First-principles data

reaction Ru(acac)* + H* → Ru* + Hacac* on Al-terminated RuAl(100), Hacac: acetylacetone (enol), acac: acetylacetonate by harmonic transition-state theory on rev-vdW-DF2 (remark: this method missed its lab check on barriers; the barrier may be far too high, as the path may not begin at the reactant's lowest pose; only an estimate, as no saddle converged) => log10(kf/s⁻¹) at 200 °C, per site at unit coverages -5.5, log10(kf/s⁻¹) at 300 °C, per site at unit coverages -2.1, log10(kf/s⁻¹) at 400 °C, per site at unit coverages 0.3, log10 of the reverse rate constant in s⁻¹ at 300 °C, per site at unit coverages 3.7
elementary step CH2CHCHCH2* + O* → CH2CHCCH2* + OH* on Ir(111) by harmonic transition-state theory on r²SCAN+rVV10//rev-vdW-DF2 (remark: the same calculation in rev-vdW-DF2 missed its lab check on barriers; a lower path, on which other bonds change too, may exist) => log10(kf/s⁻¹) at 200 °C, per site at unit coverages -3.2, log10(kf/s⁻¹) at 300 °C, per site at unit coverages -0.4, log10(kf/s⁻¹) at 400 °C, per site at unit coverages 1.6, log10 of the reverse rate constant in s⁻¹ at 300 °C, per site at unit coverages -2.0
elementary step acac* → CH3C(O)CHC(CH2)O* + H* on the (10-11) surface of ruthenium, acac: acetylacetonate by harmonic transition-state theory on rev-vdW-DF2 (remark: this method missed its lab check on barriers) => decadic logarithm of the forward rate coefficient in s⁻¹ at 200 °C 12.3, decadic logarithm of the forward rate coefficient in s⁻¹ at 300 °C 12.4, decadic logarithm of the forward rate coefficient in s⁻¹ at 400 °C 12.5, log10 of the reverse rate constant in s⁻¹ at 300 °C, per site at unit coverages 6.8
reaction Ir(acac)2* → Ir(acac)* + acac* on Si-terminated IrSi(011) (axes b < a < c), acac: acetylacetonate by harmonic transition-state theory on RPBE//rev-vdW-DF2 => decadic logarithm of the forward rate coefficient in s⁻¹ at 200 °C 9.1, decadic logarithm of the forward rate coefficient in s⁻¹ at 300 °C 9.8, decadic logarithm of the forward rate coefficient in s⁻¹ at 400 °C 10.3, log10 of the reverse rate constant in s⁻¹ at 300 °C, per site at unit coverages 11.3
the reaction MoOCl* → MoCl* + O* on Mo(321) by harmonic transition-state theory on rev-vdW-DF2 (remark: this method missed its lab check on barriers) => decadic logarithm of the forward rate coefficient in s⁻¹ at 200 °C 6.4, decadic logarithm of the forward rate coefficient in s⁻¹ at 300 °C 7.6, decadic logarithm of the forward rate coefficient in s⁻¹ at 400 °C 8.4, log10 of the reverse rate constant in s⁻¹ at 300 °C, per site at unit coverages 6.1
transfer of one hydrogen atom from adsorbed CH2CHC to the Mo/N-terminated β-Mo2N(001) surface to leave adsorbed CHCHC by harmonic transition-state theory on r²SCAN+rVV10//rev-vdW-DF2 (remark: the same calculation in rev-vdW-DF2 missed its lab check on barriers; the program warned about an electronic state) => decadic logarithm of the forward rate coefficient in s⁻¹ at 200 °C -3.1, decadic logarithm of the forward rate coefficient in s⁻¹ at 300 °C -0.2, decadic logarithm of the forward rate coefficient in s⁻¹ at 400 °C 1.8
the reaction MoF* → Mo* + F* on Si-terminated Mo5Si3(110) by harmonic transition-state theory on RPBE//rev-vdW-DF2 => decadic logarithm of the forward rate coefficient in s⁻¹ at 200 °C -5.0, decadic logarithm of the forward rate coefficient in s⁻¹ at 300 °C -2.0, decadic logarithm of the forward rate coefficient in s⁻¹ at 400 °C 0.1, log10 of the reverse rate constant in s⁻¹ at 300 °C, per site at unit coverages 6.2
dissociation of adsorbed AlBr3 into AlBr2* and Br* on Al-terminated Al3Ta(110) by harmonic transition-state theory on RPBE//rev-vdW-DF2 => decadic logarithm of the forward rate coefficient in s⁻¹ at 200 °C 9.6, decadic logarithm of the forward rate coefficient in s⁻¹ at 300 °C 10.2, decadic logarithm of the forward rate coefficient in s⁻¹ at 400 °C 10.5, log10 of the reverse rate constant in s⁻¹ at 300 °C, per site at unit coverages 11.5, log10 of the reactive sticking probability at 300 °C 0.0
H* + MoH2* → H2* + MoH* on Si-terminated Mo3Si(110) by harmonic transition-state theory on rev-vdW-DF2 (remark: this method missed its lab check on barriers) => log10(kf/s⁻¹) at 200 °C, per site at unit coverages 11.6, log10(kf/s⁻¹) at 300 °C, per site at unit coverages 11.9, log10(kf/s⁻¹) at 400 °C, per site at unit coverages 12.2, log10 of the reverse rate constant in s⁻¹ at 300 °C, per site at unit coverages 11.7
*IrF2 + *H → *IrF + *HF on the mixed Al/Ir-terminated IrAl(110) surface by harmonic transition-state theory on optB88-vdW//rev-vdW-DF2 (remark: the same calculation in rev-vdW-DF2 missed its lab check on barriers; the surface itself rearranges; a lower path, on which other bonds change too, may exist; only an estimate, as no saddle converged; further bonds break past the saddle) => log10(kf/s⁻¹) at 200 °C, per site at unit coverages -0.6, log10(kf/s⁻¹) at 300 °C, per site at unit coverages 1.7, log10(kf/s⁻¹) at 400 °C, per site at unit coverages 3.4, log10 of the reverse rate constant in s⁻¹ at 300 °C, per site at unit coverages 6.2
reaction Zr(MeCp)* → Zr(cyclo[C(CH2)CHCHCHCH])* + H* on Si-terminated ZrSi2(021) (axes c < a < b) by harmonic transition-state theory on optB88-vdW//rev-vdW-DF2 (remark: the same calculation in rev-vdW-DF2 missed its lab check on barriers; the barrier may be too low, as DFT didn't follow the whole path) => decadic logarithm of the forward rate coefficient in s⁻¹ at 200 °C 0.7, decadic logarithm of the forward rate coefficient in s⁻¹ at 300 °C 2.8, decadic logarithm of the forward rate coefficient in s⁻¹ at 400 °C 4.3, log10 of the reverse rate constant in s⁻¹ at 300 °C, per site at unit coverages 2.4
decomposition of adsorbed Al(CH3)Cl2 to adsorbed AlCl2 and adsorbed CH3 on Al/Rh-terminated RhAl(110) by harmonic transition-state theory on rev-vdW-DF2 (remark: this method missed its lab check on barriers) => decadic logarithm of the forward rate coefficient in s⁻¹ at 200 °C 9.0, decadic logarithm of the forward rate coefficient in s⁻¹ at 300 °C 9.5, decadic logarithm of the forward rate coefficient in s⁻¹ at 400 °C 9.8, log10 of the reverse rate constant in s⁻¹ at 300 °C, per site at unit coverages 10.3, log10 of the reactive sticking probability at 300 °C 0.0
the reaction Ta(CH3O)3(NH2)* → Ta(CH3O)3(NH)* + H* on N-terminated ε-TaN(10-11) by harmonic transition-state theory on optB88-vdW//rev-vdW-DF2 (remark: the same calculation in rev-vdW-DF2 missed its lab check on barriers; a stray imaginary mode, so a lower structure may lie near) => decadic logarithm of the forward rate coefficient in s⁻¹ at 200 °C 3.2, decadic logarithm of the forward rate coefficient in s⁻¹ at 300 °C 5.0, decadic logarithm of the forward rate coefficient in s⁻¹ at 400 °C 6.3, log10 of the reverse rate constant in s⁻¹ at 300 °C, per site at unit coverages -3.3
reaction Cu(hfac)(vtms)* → Cu(vtms)* + hfac* on Al-terminated θ-CuAl2(001), hfac: hexafluoroacetylacetonate, vtms: vinyltrimethylsilane, SiC5H12 by harmonic transition-state theory on r²SCAN+rVV10//rev-vdW-DF2 (remark: the same calculation in rev-vdW-DF2 missed its lab check on barriers; the barrier may be too low, as DFT didn't follow the whole path; it probably has a faster way to split) => decadic logarithm of the forward rate coefficient in s⁻¹ at 200 °C 10.3, decadic logarithm of the forward rate coefficient in s⁻¹ at 300 °C 10.7, decadic logarithm of the forward rate coefficient in s⁻¹ at 400 °C 11.1, log10 of the reactive sticking probability at 300 °C 0.0
elementary step C2H4* + O* → CH2CH* + OH* on Co(0001) by harmonic transition-state theory on optB88-vdW//rev-vdW-DF2 (remark: the same calculation in rev-vdW-DF2 missed its lab check on barriers) => log10(kf/s⁻¹) at 200 °C, per site at unit coverages 1.1, log10(kf/s⁻¹) at 300 °C, per site at unit coverages 3.1, log10(kf/s⁻¹) at 400 °C, per site at unit coverages 4.6, log10 of the reverse rate constant in s⁻¹ at 300 °C, per site at unit coverages 5.9
SiClN(CH3)2* → SiN(CH3)2* + Cl* on the Mo/Si-terminated (110) surface of tetragonal MoSi2 by harmonic transition-state theory on r²SCAN+rVV10//rev-vdW-DF2 (remark: the same calculation in rev-vdW-DF2 missed its lab check on barriers) => decadic logarithm of the forward rate coefficient in s⁻¹ at 200 °C 8.2, decadic logarithm of the forward rate coefficient in s⁻¹ at 300 °C 9.2, decadic logarithm of the forward rate coefficient in s⁻¹ at 400 °C 9.9, log10 of the reverse rate constant in s⁻¹ at 300 °C, per site at unit coverages 9.5
the reaction RhCp(CO)2* → Rh(CO)2* + (Cp)* on Rh(111) precovered with 10.2 O per nm², 1.57 nm² cell by harmonic transition-state theory on rev-vdW-DF2 (remark: this method missed its lab check on clean surfaces' barriers; the barrier may be far too high, as the path may not begin at the reactant's lowest pose; DFT didn't follow the whole path; may be too fast, as any rise to the separated fragments isn't counted) => decadic logarithm of the forward rate coefficient in s⁻¹ at 200 °C -14.6, decadic logarithm of the forward rate coefficient in s⁻¹ at 300 °C -9.9, decadic logarithm of the forward rate coefficient in s⁻¹ at 400 °C -6.6, common logarithm of the reaction probability per surface collision from the gas phase at 300 °C, layer blocking not included -9.4
the reaction Al(CH3)3Cl* → Al(CH3)2Cl* + CH3* on Al-terminated γ-TiAl(110) by harmonic transition-state theory on RPBE//rev-vdW-DF2 => decadic logarithm of the forward rate coefficient in s⁻¹ at 200 °C 7.1, decadic logarithm of the forward rate coefficient in s⁻¹ at 300 °C 8.0, decadic logarithm of the forward rate coefficient in s⁻¹ at 400 °C 8.6, log10 of the reverse rate constant in s⁻¹ at 300 °C, per site at unit coverages 4.8
reaction Al(CH3)(Cp)* → Al(Cp)* + CH3* on Al/Sc-terminated Al3Sc(111) by harmonic transition-state theory on r²SCAN+rVV10//rev-vdW-DF2 (remark: the same calculation in rev-vdW-DF2 missed its lab check on barriers) => decadic logarithm of the forward rate coefficient in s⁻¹ at 200 °C 5.9, decadic logarithm of the forward rate coefficient in s⁻¹ at 300 °C 7.0, decadic logarithm of the forward rate coefficient in s⁻¹ at 400 °C 7.9, log10 of the reverse rate constant in s⁻¹ at 300 °C, per site at unit coverages 5.5
reaction W(Cp)* + O* → W* + cyclo[CH(O)CHCHCHCH]* on W(110) by harmonic transition-state theory on optB88-vdW//rev-vdW-DF2 (remark: the same calculation in rev-vdW-DF2 missed its lab check on barriers; the saddle is only one stage's, and another may be higher; the barrier may be too low, as DFT didn't follow the whole path; DFT didn't follow the whole path) => log10(kf/s⁻¹) at 200 °C, per site at unit coverages -13.2, log10(kf/s⁻¹) at 300 °C, per site at unit coverages -9.0, log10(kf/s⁻¹) at 400 °C, per site at unit coverages -6.0, log10 of the reverse rate constant in s⁻¹ at 300 °C, per site at unit coverages 6.4
conversion of the ring species cyclo[C(CCH3)CCHCHCH]* to cyclo[C(CCH2)CCHCHCH]* with release of H* onto Al/Ni-terminated NiAl(110) by harmonic transition-state theory on rev-vdW-DF2 (remark: this method missed its lab check on barriers) => decadic logarithm of the forward rate coefficient in s⁻¹ at 200 °C 7.5, decadic logarithm of the forward rate coefficient in s⁻¹ at 300 °C 8.4, decadic logarithm of the forward rate coefficient in s⁻¹ at 400 °C 9.1, log10 of the reverse rate constant in s⁻¹ at 300 °C, per site at unit coverages 7.9
SiF* ⟶ F* + Si* dissociation on the Si-terminated (111) facet of NiSi2 by harmonic transition-state theory on optB88-vdW//rev-vdW-DF2 (remark: the same calculation in rev-vdW-DF2 missed its lab check on barriers) => decadic logarithm of the forward rate coefficient in s⁻¹ at 200 °C 7.9, decadic logarithm of the forward rate coefficient in s⁻¹ at 300 °C 8.7, decadic logarithm of the forward rate coefficient in s⁻¹ at 400 °C 9.3, log10 of the reverse rate constant in s⁻¹ at 300 °C, per site at unit coverages 3.3
the reaction SiH3* → SiH2* + H* on Ru/Si-terminated CsCl-type RuSi(110) by harmonic transition-state theory on RPBE//rev-vdW-DF2 => decadic logarithm of the forward rate coefficient in s⁻¹ at 200 °C 7.2, decadic logarithm of the forward rate coefficient in s⁻¹ at 300 °C 8.3, decadic logarithm of the forward rate coefficient in s⁻¹ at 400 °C 9.2, log10 of the reverse rate constant in s⁻¹ at 300 °C, per site at unit coverages 10.4
*TiBr2 + *H → *TiBr + *HBr on the mixed N/Ti-terminated TiN(100) surface by harmonic transition-state theory on optB88-vdW//rev-vdW-DF2 (remark: the same calculation in rev-vdW-DF2 missed its lab check on barriers; freeing the products takes more than this barrier; probably too high; only an estimate, as no saddle converged; a reactant or product has no intact minimum) => log10(kf/s⁻¹) at 200 °C, per site at unit coverages -14.2, log10(kf/s⁻¹) at 300 °C, per site at unit coverages -9.2, log10(kf/s⁻¹) at 400 °C, per site at unit coverages -5.7
surface reaction SiHI2* → SiHI* + I* on the Ni-terminated δ-Ni2Si(100) surface (axes b < a < c) by harmonic transition-state theory on r²SCAN+rVV10//rev-vdW-DF2 (remark: the same calculation in rev-vdW-DF2 missed its lab check on barriers; no saddle was found on the path; further bonds break past the saddle) => decadic logarithm of the forward rate coefficient in s⁻¹ at 200 °C 12.9, decadic logarithm of the forward rate coefficient in s⁻¹ at 300 °C 13.0, decadic logarithm of the forward rate coefficient in s⁻¹ at 400 °C 13.1, log10 of the reverse rate constant in s⁻¹ at 300 °C, per site at unit coverages 8.3
CH3CHCH2* → CH3CHCH* + H* on Cu(111) by harmonic transition-state theory on rev-vdW-DF2 (remark: this method missed its lab check on barriers) => decadic logarithm of the forward rate coefficient in s⁻¹ at 200 °C 0.5, decadic logarithm of the forward rate coefficient in s⁻¹ at 300 °C 2.7, decadic logarithm of the forward rate coefficient in s⁻¹ at 400 °C 4.2, log10 of the reverse rate constant in s⁻¹ at 300 °C, per site at unit coverages 7.0, log10 of the reactive sticking probability at 300 °C -10.2
W(CH3)4* dissociation to W(CH3)3* + CH3* on Si-terminated WSi2(112) (tetragonal phase) by harmonic transition-state theory on rev-vdW-DF2 (remark: this method missed its lab check on barriers; no saddle, as the path falls straight to the products) => decadic logarithm of the forward rate coefficient in s⁻¹ at 200 °C 11.7, decadic logarithm of the forward rate coefficient in s⁻¹ at 300 °C 11.8, decadic logarithm of the forward rate coefficient in s⁻¹ at 400 °C 12.0, log10 of the reverse rate constant in s⁻¹ at 300 °C, per site at unit coverages 0.8
the reaction SiICH3* → CH3* + SiI* on Si-terminated PtSi(011) (axes b < a < c) by harmonic transition-state theory on RPBE//rev-vdW-DF2 => decadic logarithm of the forward rate coefficient in s⁻¹ at 200 °C 1.1, decadic logarithm of the forward rate coefficient in s⁻¹ at 300 °C 3.1, decadic logarithm of the forward rate coefficient in s⁻¹ at 400 °C 4.5, log10 of the reverse rate constant in s⁻¹ at 300 °C, per site at unit coverages -1.2
the reaction SiBrI3* → SiBrI2* + I* on Si-terminated TiSi(210) (axes b < c < a) by harmonic transition-state theory on optB88-vdW//rev-vdW-DF2 (remark: the same calculation in rev-vdW-DF2 missed its lab check on barriers; an adsorbate has partly split; it probably has a faster way to split; further bonds break past the saddle) => decadic logarithm of the forward rate coefficient in s⁻¹ at 200 °C 10.7, decadic logarithm of the forward rate coefficient in s⁻¹ at 300 °C 11.0, decadic logarithm of the forward rate coefficient in s⁻¹ at 400 °C 11.2
the reaction CH3N(CH)NH* → CH3N(CH)N* + H* on Pt(111) by harmonic transition-state theory on rev-vdW-DF2 (remark: this method missed its lab check on barriers) => decadic logarithm of the forward rate coefficient in s⁻¹ at 200 °C 5.7, decadic logarithm of the forward rate coefficient in s⁻¹ at 300 °C 7.1, decadic logarithm of the forward rate coefficient in s⁻¹ at 400 °C 8.0, log10 of the reverse rate constant in s⁻¹ at 300 °C, per site at unit coverages 7.2
surface step CoCl2* + SiCl3* → CoCl* + SiCl4* on the silicon-terminated (111) face of CoSi2 by harmonic transition-state theory on RPBE//rev-vdW-DF2 (remark: further bonds break past the saddle) => log10(kf/s⁻¹) at 200 °C, per site at unit coverages -0.2, log10(kf/s⁻¹) at 300 °C, per site at unit coverages 2.1, log10(kf/s⁻¹) at 400 °C, per site at unit coverages 3.7, log10 of the reverse rate constant in s⁻¹ at 300 °C, per site at unit coverages 4.2
the reaction AlFI2* → AlFI* + I* on Al/Co-terminated CoAl(110) by harmonic transition-state theory on r²SCAN+rVV10//rev-vdW-DF2 (remark: the same calculation in rev-vdW-DF2 missed its lab check on barriers; an adsorbate has partly split; the slab's lower magnetic state isn't used) => decadic logarithm of the forward rate coefficient in s⁻¹ at 200 °C 9.9, decadic logarithm of the forward rate coefficient in s⁻¹ at 300 °C 10.4, decadic logarithm of the forward rate coefficient in s⁻¹ at 400 °C 10.7